## Ag₄Zr, (001)-oriented slab, film thickness ~14 Å, {110}-oriented with respect to the parent cubic axes, Cd in place of the outermost Ag
HSE12+SOC results
electronic DOS in a window of about ±0.2 eV centered on the Fermi energy: 0.410 states/eV per atom

## Ga₂Ti, (001)-oriented slab, thickness ≈ 12 Å, Al substituted for the outermost Ga
r²SCAN results
electronic DOS in a window of about ±0.2 eV centered on the Fermi energy: 0.385 states/eV per atom

## NiCuAl in Cmcm, (001) surface, 5.7 Å film
r²SCAN results
remark: doubtful
electronic DOS in a window of about ±0.2 eV centered on the Fermi energy: 0.395 states/eV per atom

## orthorhombic CuSrO₂, (1 0 0) facet, 5.4 Å thick film
r2SCAN+D3(BJ)-ATM results
electronic DOS in a window of about ±0.2 eV centered on the Fermi energy: 0.332 states/eV per atom

## LaPdAuIn in R3m, (11-20) surface, 7.1 Å film
GGA-PBEsol results
electronic DOS in a window of about ±0.2 eV centered on the Fermi energy: 0.609 states/eV per atom

## Ir₅V in No. 65
HSE12+SOC results
electronic DOS in a window of about ±0.2 eV centered on the Fermi energy: 0.384 states/eV per atom

## PdPtFe₃Mn, (110)-oriented slab, ca. 8 Å thick, in the ordered crystal's own setting
HSE12 results
electronic DOS in a window of about ±0.2 eV centered on the Fermi energy: 0.245 states/eV per atom
spin polarization P close to the Fermi level: -24.56 %
highest spin magnetic moment among all atomic sites: 4.179 Bohr magnetons

## ZnNi₂Ca₂ in No. 71, (1 0 0) facet, 4.1 Å thick film
r2SCAN+rVV10 results
electronic DOS in a window of about ±0.2 eV centered on the Fermi energy: 0.511 states/eV per atom

## LaCuCoP2 in I-4m2, (100) surface, 7.9 Å film
GGA-PBEsol results
electronic DOS in a window of about ±0.2 eV centered on the Fermi energy: 0.706 states/eV per atom

## WTa₄ in No. 87, (1 0 0) facet, 7.3 Å thick film
rVV10 results
electronic DOS in a window of about ±0.2 eV centered on the Fermi energy: 0.995 states/eV per atom

## Ir₂O₂F₃ in No. 15, (1 1 0) facet, 8.7 Å thick film
DFT-LDA results
electronic DOS in a window of about ±0.2 eV centered on the Fermi energy: 0.685 states/eV per atom

## Mo₂TaC in No. 194
r²SCAN results
electronic DOS in a window of about ±0.2 eV centered on the Fermi energy: 0.691 states/eV per atom

## Zn₂CuY₃ in No. 123, (1 0 1) facet, 6.6 Å thick film
SG4 results
electronic DOS in a window of about ±0.2 eV centered on the Fermi energy: 1.132 states/eV per atom

## SnTi₅, (100)-oriented slab, ~8 Å thick
r²SCAN results
electronic DOS in a window of about ±0.2 eV centered on the Fermi energy: 1.147 states/eV per atom

## aluminium (Al), (101̄1)-oriented slab, ~11 Å thick
HSE results
electronic DOS in a window of about ±0.2 eV centered on the Fermi energy: 0.424 states/eV per atom

## Sc₅AsTe₅ in No. 12, (1 0 0) facet, 6.0 Å thick film
DFT-LDA results
electronic DOS in a window of about ±0.2 eV centered on the Fermi energy: 0.769 states/eV per atom